binary-encounter-Bethe (BEB) theory on G0W0 levels//ωB97X-D3(BJ) predicts that gaseous TiCl2(OEt) (name: dichloro(ethoxo)titanium) (remark: not checked against measurements) has a total electron-impact ionization cross section at 10 eV of 0.0540 Å², a total electron-impact ionization cross section at 12 eV of 0.270 Å², a total electron-impact ionization cross section at 15 eV of 2.44 Å², a total electron-impact ionization cross section at 20 eV of 6.49 Å², a total electron-impact ionization cross section at 30 eV of 12.1 Å² and a total electron-impact ionization cross section at 50 eV of 16.7 Å².
rev-vdW-DF2 predicts that the decomposition of surface-bound CCHCHO to surface-bound CHCHC and oxygen adatom on Pt(111) (remark: this method missed its lab check) has an energy barrier for the surface reaction from the adsorbed initial state of 2.01 eV.
r²SCAN gives a Zn atom (bonded to 4 O; 3.93 Å from the defect) at an O vacancy holding two H (charge +2; as one H on metal and a hydroxyl; the missing O was bonded to 4 In; nearest metals In at 2.2 Å, In at 2.2 Å, In at 2.5 Å, Zn at 3.0 Å and In at 3.1 Å) in amorphous InGaZnO_x (In/Ga/Zn molar ratio 2/1/3) (remark: such values missed their lab check; a learned potential made the glass; includes a lasting rearrangement of the glass) a zinc-67 quadrupolar coupling C_Q of -12.4 MHz and a η (EFG) of 0.77.
r²SCAN gives an O atom (bonded to 2 In and 1 Ga; 2.53 Å from the defect) at interstitial H (charge +1; as a hydroxyl; nearest metals In at 2.5 Å, Ga at 2.7 Å, In at 2.7 Å, In at 2.8 Å and Ga at 2.9 Å) in amorphous In-Ga oxide (In:Ga = 1:1) (remark: such values missed their lab check; a learned potential made the glass) a ¹⁷O quadrupole coupling constant (C_Q) of 5.54 MHz and a η (EFG) of 0.45.
r²SCAN gives C-doped cubic BN (F-43m) with 3.12% of the N sites substituted (2.7×10²¹ cm⁻³) (without spin-orbit coupling, r2SCAN cell size and shape kept as before doping, periodically spaced neutral dopants, local point group -43m) (remark: not checked against measurements; another form is close in energy, and other methods may prefer it) a Fermi energy below the valence band edge for jellium doping of the pure host to the same hole density of 0.319 eV.
rev-vdW-DF2 predicts that the elementary step ScBr3* → ScBr2* + Br* on Al3Sc(111) (Al/Sc termination, CH3CH(CH2)CH3 precoverage 3.4 nm⁻²) (lateral cell area: 1.16 nm²) (remark: this method missed its lab check on clean surfaces' barriers; the barrier may be too high, as the path starts above the reactants' lowest state; the saddle has no imaginary mode on a rigid slab; the layer rearranges into a higher form than its reference, and a lower one may exist; any barrier to entering the layer is left out) has a saddle-point energy with respect to the gaseous reactant of -0.83 eV.
GGA-PBEsol gives a 3-atom Sb cluster on bare wurtzite ZnO(10-10) (unreacted with the surface) (remark: the same calculation in r2SCAN+rVV10 missed its lab check) a ΔE(upright or heaped − flat-lying) of 0.96 eV.
HSE predicts that tungsten incorporated on the aluminum sublattice in alpha-alumina (net spin moment: 0 μB for charge -3, 1 μB for charge -4) (remark: one charge is never the lowest (negative U); an unsure charge correction; a lower state was found) has a (-3/-4) level relative to the valence band maximum of 7.32 eV and a (-3/-4) level's depth below the conduction band minimum of 0.79 eV.
HISS + one-dimensional multiphonon theory with HSE06 coupling gives osmium incorporated on the indium sublattice in cubic indium oxide (at the In site with 6 O neighbors (average distance 2.19 Å), spin moment 2 μB in the +3 charge state and 3 μB in the +2 charge state, with the +2 charge state in a metastable structure) (remark: from an extrapolated curve; other routes probably dominate; such values missed their lab check badly, and real capture can be far faster) a σn (direct multiphonon, 300 K, q = +3) of 2.8e-20 cm².
HSE predicts that iron incorporated on the aluminum sublattice in rhombohedral perovskite lanthanum aluminate (minimum-energy configuration at every charge state) (remark: rough, as the host's stress is far from linear; the spin is unsure; the supercell may bias an open shell's anisotropy; not checked against measurements) has a dE_f/dε_∥ ((001) biaxial strain, tension positive, charge state +1, EF = E_VBM) of -4 meV/%, a minimum ∂E_form/∂ε over orientations, uniaxial tension along [100] with lateral relaxation, charge state +1, Fermi level at Ev of -4 meV/% and a strain coefficient of the formation energy (tension positive) for uniaxial loading along [100] with free lateral relaxation, most positive over orientations, charge +1, Fermi level at EV of 2 meV/%.
r2SCAN with HSE06 band edges gives Cd on Y's site in rhombohedral YOF [R-3m] (remark: a charge may not be stable; such peaks were too low in GaN; this method missed its lab check on levels) a PL peak position for radiative electron capture by the 0 charge state of 4.27 eV.
one-shot HSE06 on r2SCAN+rVV10 orbitals and geometries predicts that a free-standing (111) slab of polar orthorhombic (Pca21) ZrO2 with 6 cation layers (polar c axis, 1 OH⁻ and 1 H⁺ on the positive and negative faces respectively, doping 2 Y_Zr and 1 O vacancy per 46 Å², dopants at the positive-face surface cation layer) (remark: not checked against measurements; includes a lasting rearrangement of the host) has a doping reaction energy (reactant: bixbyite Y2O3, by-product: monoclinic ZrO2) of -0.854 eV per Y.
PBEsol at r2SCAN's lattice predicts that magnesium incorporated on the silicon sublattice complexed with an oxygen interstitial in 4H-silicon carbide (4H polytype, charge -1, Cs symmetry, local vibrational mode: the highest of 2, mainly a stretch of C-O) has a mode frequency (harmonic) of 1269 1/cm.
GGA-PBEsol predicts that an α-In2Se3-type In2SSe2 monolayer ordered S-In-Se-In-Se upward (the polar form is the one with its fourfold metal below, in a form with sixfold metals and the middle anion off-centre, on the polar form's lattice) (remark: not checked against measurements) has a ΔE relative to the polar phase of -40.00 meV per 5-atom cell.
ωB97M-V/SMD//B3LYP-D4 gives acid hydrolysis of the Ti–O bond in the TiO2 cluster model TiF3-OTi(OH)3 by aqueous H3O⁺ (microsolvated by 3 additional H2O, c(etchant) = 1 mol/L, bond hydrolysis) (remark: this method missed its lab check; the metal has fewer neighbors than in many solids, so may react far more easily than its film; the metal may hold too few waters; ωB97M-V's barriers on metals are below measured ones; forms with a further bridge, which can be much lower, were left out) a gas-phase electronic term ΔE‡_gas of the Gibbs energy of activation at 25 °C of 138.3 kJ/mol, a solvation part of ΔG_act (continuum model, T = 25 °C) of -77.3 kJ/mol, a zero-point energy contribution to the Gibbs free energy of activation at 25 °C of -5.3 kJ/mol, a thermal enthalpy contribution to ΔG‡ at 25 °C of -0.2 kJ/mol and a −TΔS‡ at 25 °C of -2.4 kJ/mol.
RPBE on r2SCAN geometries gives interstitial Nb in Ti3SiC2 [P63/mmc] (remark: not checked against measurements; a lower, disordered structure isn't counted; it pushes an atom of Ti off its site) an E_sol(Nb) vs. bulk Nb of 2.47 eV.
HSE06-D3(BJ)//r2SCAN+rVV10 gives the reaction Si3H8(g) → Si2H5* + SiH3* (dissociative adsorption) at the two atoms of one dimer (bare Ge and bare Ge) on otherwise Cl-covered Ge(001)-2×1 (2.56 nm² cell) (remark: not checked against measurements) an energy of adsorption before reaction, with negative values for bound states of -1.22 eV.
RPBE on r2SCAN geometries gives molybdenum incorporated on the silicon sublattice in ruthenium monosilicide (RuSi) [Pm-3m, #221] (Δμi ≤ 0 and vacancy E_f ≥ 0 as the only bounds on the rich limits, no limits from other compounds) (remark: not checked against measurements) a heat of solution of bulk molybdenum at the Ru-rich limit of 2.04 eV and a heat of solution of bulk molybdenum at the Si-rich limit of 2.51 eV.
HSE06-D3(BJ)//r2SCAN+rVV10 with a CCSD(T) cluster correction gives the etch step (*O)2SiF2 + H(g) → (*O)SiHF2 + *O• (H• breaking the Si-O back bond, from the Si side) on α-quartz SiO2(0001) surface with 9.7 F atoms/nm² (1.44 nm² slab model) (remark: this method missed its lab check on barriers; a lower path may exist; semilocal DFT tends to lower or remove radicals' barriers) an energy barrier from the adsorbed reactants to the transition state of 2.79 eV, a ΔETS vs. isolated reactants of 2.78 eV, a reverse barrier of 0.72 eV and an overall activation barrier ΔE‡ (largest uphill difference between any state and a subsequent one) of 2.79 eV.
HSE gives an N vacancy with added H near the interface of Si3N4 on the polar faces of GaN (1.5 Å into the amorphous Si3N4 from interface 1, the Ga face, (0001), of GaN against Si3N4) (remark: one site in one model; the defect moves or rebonds away from this site; the passivant doesn't stay bonded at the defect; not checked against measurements) a passivation reaction energy Er (products minus reactants) using H2 molecules as the reference, with the Fermi level halfway between the GaN band edges of -0.58 eV.
DD-PBE0 on HSE06 geometries predicts that nitrogen incorporated on the oxygen sublattice complexed with yttrium incorporated on the zirconium sublattice in HZO (HfZrO4) [Pc, #7] (polar orthorhombic phase, Hf and Zr in alternate (001) planes, charge +1, spin 1/2, on the O site with 2 Hf and 1 Zr at a mean 2.11 Å, about C1 symmetry, nucleus: Hf with 6 O at 2.01 to 2.20 Å and 1 N at 2.16 Å, 2.16 Å from the atom with the most spin) (remark: the isotropic part lacks core polarization) has an isotropic component of the ¹⁷⁷Hf hyperfine tensor of -11.5 MHz and a dipolar ¹⁷⁷Hf hyperfine coupling constant T (A∥ = a_iso + 2T) of 0.45 MHz.
r2SCAN+rVV10 predicts that one triplet O2 molecule in non-crystalline GeO2 (remark: not checked against measurements; a learned potential made the glass; the search can miss sites where the gas takes an electron or reacts) has a solution energy E_sol at the lowest-energy site (gas-phase reference, negative = bound, median over 5 simulation cells) of -0.30 eV and a median solution energy over 5 cells with zero-point correction (most favourable site in each, relative to the free gas, negative if bound) of -0.27 eV.
HSE gives carbon incorporated on the silicon sublattice in beta-silicon nitride [P63/m, #176] (net spin moment: 1 μB for charge +1, 0 μB for charge 0) (remark: such values missed their lab check) a relaxation energy in charge state 0, from the equilibrium geometry of charge state +1 of 1.67 eV.
PBEsol on HSE06 geometries gives As on Ga's site next to Be on Ga's site in zinc-blende GaAs [F-43m] (charge 0, spin 1/2, about Cs symmetry, nucleus: As with 3 Ga at 2.46 to 2.47 Å and 1 As at 2.58 Å, with the most spin) (remark: the isotropic part lacks core polarization; in a test radical the isotropic part was over 25% off the all-electron value) an isotropic part of the ⁷⁵As hyperfine interaction of 203 MHz and a ⁷⁵As anisotropic HFCC (A∥ − A_iso)/2 of 54.4 MHz.